Calculated properties

Q: What does r2SCAN+D3(BJ)-ATM give for GaPd2Y (1 0 0) in #62 (t_film = 10.9 Å)?
A: The surface energy σ is 1.78 J m-2.

Q: What does LDA give for Ga2MnMg6 (10-10) in #189 (t_film = 13.9 Å) (remark: not the ground state; doubtful: it includes the strain energy of another functional's geometry)?
A: The surface energy σ is 0.87 J m-2.

Task: estimate the HSE06 result for the (010) surface of Sc2Te3 in P21/m (8.1 Å film).
Answer: surface energy σ 0.53 J m-2

Q: What does r2SCAN give for Ca4Sr3 (0 0 1) in #139 (t_film = 15.1 Å)?
A: The surface energy σ is 0.38 J m-2.

Q: What does PET-OMat-S (machine-learned potential) give for Co2BaF6 (11-20) in #162 (t_film = 5.3 Å)?
A: The surface energy σ is 0.42 J m-2.

Q: What does HSE06 give for Ga5Mn2Ti (1 0 0) in #139 (t_film = 3.8 Å) (remark: doubtful: it includes the strain energy of another functional's geometry)?
A: The surface energy σ is 1.20 J m-2.

Q: What does rev-vdW-DF2 give for the (101) surface of Ca4ZrPd5 in P4/mmm (10.1 Å film) (remark: doubtful: it includes the strain energy of another functional's geometry)?
A: The surface energy σ is 1.45 J m-2.

Task: estimate the HSE06 result for In3ZrHf3 (0001) in #176 (t_film = 5.0 Å) (remark: doubtful: it includes the strain energy of another functional's geometry).
Answer: surface energy σ 1.26 J m-2

Task: estimate the MS-B86bl result for AlIn2AsSb2 (1 0 0) in #119 (t_film = 6.6 Å) (remark: doubtful: it includes the strain energy of another functional's geometry).
Answer: surface energy σ 0.47 J m-2

Task: estimate the LDA result for RuV2 (0 1 0) in #63 (t_film = 12.6 Å) (remark: doubtful: it includes the strain energy of another functional's geometry).
Answer: surface energy σ 2.83 J m-2

Task: estimate the HSE06 result for the (010) surface of Hg3Zn2Te5 in Imm2 (11.2 Å film).
Answer: surface energy σ 0.14 J m-2

Task: estimate the r2SCAN result for ordered HgS0.5Se0.5 (1 1 0) in #122 (t_film = 12.7 Å).
Answer: surface energy σ 0.20 J m-2

Task: estimate the PBEsol result for AlNiPdHf (10-10) in #186 (t_film = 10.8 Å).
Answer: surface energy σ 2.50 J m-2

Task: estimate the PBEsol result for WSb2S (1 1 0) in #12 (t_film = 15.6 Å).
Answer: surface energy σ 1.01 J m-2

Task: estimate the PBEsol result for Hg2CdSeO6 (1 0 0) in #2 (t_film = 11.9 Å).
Answer: surface energy σ 0.64 J m-2

Task: estimate the SevenNet-0 (machine-learned potential) result for CaIrO3-type magnesium metagermanate (1 1 0) (t_film = 8.1 Å).
Answer: surface energy σ 1.28 J m-2

Task: estimate the MS0 result for B2NP (1 0 0) in #31 (t_film = 12.9 Å) (remark: doubtful: it includes the strain energy of another functional's geometry).
Answer: surface energy σ -0.11 J m-2

Task: estimate the PBEsol result for PtPd3Ge2 (0 0 1) in #15 (t_film = 5.7 Å) (remark: doubtful: this method may have relaxed the cell to another structure than the given one).
Answer: surface energy σ 1.44 J m-2

Q: What does PBEsol give for Ga3MgBa (1 0 0) in #119 (t_film = 13.5 Å)?
A: The surface energy σ is 0.84 J m-2.

Task: estimate the LDA result for Mo2Nb (10-10) in #164 (t_film = 3.9 Å) (remark: doubtful: it includes the strain energy of another functional's geometry).
Answer: surface energy σ 3.31 J m-2

Q: What does r2SCAN give for Pd3Sc2Y (1 1 0) in #123 (t_film = 7.1 Å)?
A: The surface energy σ is 1.18 J m-2.

Task: estimate the SevenNet-0 (machine-learned potential) result for the (001) surface of DyAlO3 in Pnma (5.2 Å film).
Answer: surface energy σ 1.26 J m-2

Task: estimate the HISS result for AgYSe2 (11-20) in #164 (t_film = 8.0 Å) (remark: doubtful: it includes the strain energy of another functional's geometry).
Answer: surface energy σ 0.60 J m-2

Q: What does PBEsol+D3(BJ) give for TlPbRbBr6 (11-20) in #149 (t_film = 3.8 Å) (remark: doubtful: it includes the strain energy of another functional's geometry)?
A: The surface energy σ is 0.23 J m-2.

Q: What does r2SCAN give for the (100) surface of Ba3Pd7In2 in C2/m (4.7 Å film)?
A: The surface energy σ is 0.81 J m-2.

Task: estimate the PBEsol result for SnCu2P2 (10-11) in #164 (t_film = 11.8 Å).
Answer: surface energy σ 0.59 J m-2

Q: What does HSE06 give for Ga2STe2 (1 0 0) in #44 (t_film = 10.3 Å)?
A: The surface energy σ is 0.31 J m-2.

Q: What does MACE-MPA-0 (machine-learned potential) give for TlAgI2 (1 0 0) in #140 (t_film = 12.3 Å)?
A: The surface energy σ is 0.05 J m-2.

Task: estimate the PET-OMat-S (machine-learned potential) result for the (110) surface of ErAu4 in I4/m (9.4 Å film).
Answer: surface energy σ 0.92 J m-2

Q: What does LDA give for MnTiO4 (0 0 1) in #13 (t_film = 9.7 Å) (remark: not the ground state; doubtful: it includes the strain energy of another functional's geometry)?
A: The surface energy σ is 1.66 J m-2.

Q: What does EAM (force field) give for the (110) surface of WCu4Al3 in P4/mmm (9.7 Å film)?
A: The surface energy σ is 1.57 J m-2.

Task: estimate the LDA result for the (010) surface of La2AlSi in Pmc21 (18.2 Å film) (remark: doubtful: it includes the strain energy of another functional's geometry).
Answer: surface energy σ 1.23 J m-2